Calculated properties

gaseous CoCl2(NCMe), name: (acetonitrile)dichlorocobalt | B2GP-PLYP-D3(BJ)//ωB97X-D3(BJ) (remark: not checked against measurements; the ion may have a lower form) | adiabatic electron affinity (AEA) with the anion as a loose complex of fragments: 2.26 eV
gaseous MgCp(NHtBu), name: (tert-butylamido)(cyclopentadienyl)magnesium | PBE0-D3(BJ)//ωB97X-D3(BJ) (remark: not checked against measurements; the ion is at best metastable) | EA (adiabatic): 0.03 eV | vertical detachment energy of the anion: 0.64 eV
gaseous ZrCl2(dmae), name: dichloro(2-dimethylaminoethoxo)zirconium | ωB97M-V//ωB97X-D3(BJ) (remark: not checked against measurements) | EA (adiabatic): 0.57 eV
gaseous Zr(NHtBu)(OMe)3, name: (tert-butylamido)trimethoxozirconium | PBE0-D3(BJ)//ωB97X-D3(BJ) (remark: not checked against measurements; the ion is at best metastable) | EA (adiabatic): -0.41 eV | vertical detachment energy of the anion: 0.57 eV
gaseous Mo(MeCp), name: (methylcyclopentadienyl)molybdenum | B2GP-PLYP-D3(BJ)//ωB97X-D3(BJ) (remark: this method's mean absolute error is over its lab check's limit) | EA (adiabatic): 0.93 eV
gaseous SeCl(NiPr2), name: chloro(diisopropylamido)selenium | CCSD(T)//ωB97X-D3(BJ) (remark: not checked against measurements) | adiabatic electron affinity (AEA) with the anion as a loose complex of fragments: 1.81 eV | vertical photodetachment energy of the anion (loosely associated fragments): 4.26 eV
gaseous SbH(NEtMe)2, name: bis(ethylmethylamido)hydridoantimony | PBE0-D3(BJ)//ωB97X-D3(BJ) (remark: not checked against measurements; the ion is at best metastable) | EA (adiabatic): 0.09 eV | vertical detachment energy of the anion: 1.26 eV
gaseous Ru(OMe)3, name: trimethoxoruthenium | CCSD(T)//ωB97X-D3(BJ) (remark: not checked against measurements; a ground state's spin is unsure) | EA (adiabatic): 1.30 eV | vertical detachment energy of the anion: 1.85 eV